[optB88-vdW] Mg₄Ge₂SnSiN₈ (#1) (remark: doubtful: it includes the strain energy of another functional's geometry): energy of mixing ΔE_mix (reference states: Mg₂GeSiN₄ and Mg₂GeSnN₄, both in space group Pc) = 0.191 meV per atom